chalcopyrite ZnSiAs₂ | r²SCAN | volume 21.5 Å³ per atom
AlB2-type YB₂, (112̄1) face | r2SCAN+rVV10 | work function 2.59 eV
K2Ge2O5 [Cc] | HSE | calculated band gap 4.88 eV
trigonal lanthanum mercury oxide (La₃HgO₂) [P3̄m1], (011̄2) face | r²SCAN | surface energy 0.68 J/m²